a bilayer of MoSSe (S-Mo-Se from the bottom) on WSe2 with its upper layer shifted 7/12 of the cell's long diagonal from AbA AbA stacking, sites lettered from the bottom, anions in capitals, strained to a common lattice, AbA BcB is at 1/3; r2SCAN+rVV10 (remark: not checked against measurements); energy relative to AbA BcB stacking: 14.20 meV per unit cell; interlayer spacing between the facing atomic planes: 3.235 Å; electrostatic potential step (vacuum above minus below): 655.4 mV
bilayer of H-MoSTe (S-Mo-Te from the bottom) on MoSe2 in AbA AbA stacking, anion positions in capital letters, lowest plane first, strained to remove the lattice mismatch; optB86b-vdW (remark: not checked against measurements; sensitive to the choice of valence shells); energy relative to AbA BcB stacking: 85.57 meV per unit cell; interlayer spacing between the facing atomic planes: 3.682 Å
parallel bilayer of H-MoTe2 with its upper layer shifted 5/12 of the cell's long diagonal from AbA AbA stacking, at +1% biaxial strain, sites lettered from the bottom, anions in capitals, AbA BcB is at 1/3; r2SCAN+rVV10 (remark: not checked against measurements); energy relative to AbA BcB stacking: 11.13 meV per unit cell; interlayer spacing between the facing atomic planes: 3.625 Å; electrostatic potential step (vacuum above minus below): -36.1 mV
R-stacked 2L-WS2 halfway along the sliding coordinate connecting the AbA BcB and AbA CaC states, biaxial strain of -4%, stacking sequence read from the bottom up, capital letters denote anions; optB86b-vdW (remark: not checked against measurements; sensitive to the choice of valence shells); energy relative to AbA BcB stacking: 12.20 meV per unit cell; interlayer spacing between the facing atomic planes: 3.223 Å
AA-stacked bilayer MoS2 (parallel, AbA AbA), biaxial strain of -2%, stacking sequence read from the bottom up, capital letters denote anions; optB86b-vdW (remark: not checked against measurements; sensitive to the choice of valence shells); energy relative to AbA BcB stacking: 63.51 meV per unit cell; interlayer spacing between the facing atomic planes: 3.645 Å
bilayer heterostructure of H-MoSTe atop WSe2 (stacking sequence AbA CaC, S-Mo-Te with S at the interface), anion positions in capital letters, lowest plane first, strained to remove the lattice mismatch; RPA@PBEsol on r2SCAN+rVV10 geometries (remark: not checked against measurements; sensitive to the layer spacing, which this method didn't relax); energy relative to AbA BcB stacking: 11.41 meV per unit cell
parallel bilayer of H-WTe2 on H-MoTe2 midway between AbA BcB and AbA CaC stacking, anion positions in capital letters, lowest plane first, strained to remove the lattice mismatch; HSE06-D3(BJ) on r2SCAN+rVV10 geometries (remark: not checked against measurements; sensitive to the layer spacing, which this method didn't relax); energy relative to AbA BcB stacking: 39.70 meV per unit cell
bilayer of MoSSe (S-Mo-Se from the bottom) in AbA CaC stacking, stacking listed bottom to top, anions in uppercase; rev-vdW-DF2 (remark: not checked against measurements; sensitive to the choice of valence shells); energy relative to AbA BcB stacking: 8.12 meV per unit cell; interlayer spacing between the facing atomic planes: 3.112 Å
R-stacked 2L-WSe2 halfway along the sliding coordinate connecting the AbA BcB and AbA CaC states, biaxial strain of -1%, stacking sequence read from the bottom up, capital letters denote anions; HSE06-D3(BJ) on r2SCAN+rVV10 geometries (remark: not checked against measurements; sensitive to the layer spacing, which this method didn't relax); energy relative to AbA BcB stacking: 26.36 meV per unit cell
bilayer of WSSe (S-W-Se from the bottom) on WSe2 midway between AbA BcB and AbA CaC stacking, anion positions in capital letters, lowest plane first, strained to remove the lattice mismatch; r2SCAN+rVV10 (remark: not checked against measurements); energy relative to AbA BcB stacking: 17.66 meV per unit cell; interlayer spacing between the facing atomic planes: 3.299 Å; electrostatic potential step (vacuum above minus below): 647.7 mV
vdW bilayer with a MoSe2 lower layer and a MoSSe upper layer (inner Se, central Mo, outer S) stacked AbA CaC, anion positions in capital letters, lowest plane first, strained to remove the lattice mismatch; optB86b-vdW (remark: not checked against measurements; sensitive to the choice of valence shells); energy relative to AbA BcB stacking: -0.90 meV per unit cell; interlayer spacing between the facing atomic planes: 3.194 Å
R-type MoSe2/WSe2 heterobilayer (MoSe2 on top) with AbA CaC stacking, anion positions in capital letters, lowest plane first, strained to remove the lattice mismatch; optB86b-vdW (remark: not checked against measurements; sensitive to the choice of valence shells); energy relative to AbA BcB stacking: 1.10 meV per unit cell; interlayer spacing between the facing atomic planes: 3.186 Å
a bilayer of WSSe (S-W-Se from the bottom) with its upper layer shifted 1/6 of the cell's long diagonal from AbA AbA stacking, sites lettered from the bottom, anions in capitals, AbA BcB is at 1/3; r2SCAN+rVV10 (remark: not checked against measurements); energy relative to AbA BcB stacking: 44.37 meV per unit cell; interlayer spacing between the facing atomic planes: 3.542 Å; electrostatic potential step (vacuum above minus below): 1370.2 mV
a parallel bilayer of MoSe2 in AbA AbA stacking, at +1% biaxial strain, sites lettered from the bottom, anions in capitals; optB86b-vdW (remark: not checked against measurements; sensitive to the choice of valence shells); energy relative to AbA BcB stacking: 77.85 meV per unit cell; interlayer spacing between the facing atomic planes: 3.794 Å
a bilayer of WSSe (Se-W-S from the bottom) on MoSSe (S-Mo-Se from the bottom) in AbA AbA stacking, sites lettered from the bottom, anions in capitals, strained to a common lattice; HSE06-D3(BJ) on r2SCAN+rVV10 geometries (remark: not checked against measurements; sensitive to the layer spacing, which this method didn't relax); energy relative to AbA BcB stacking: 123.27 meV per unit cell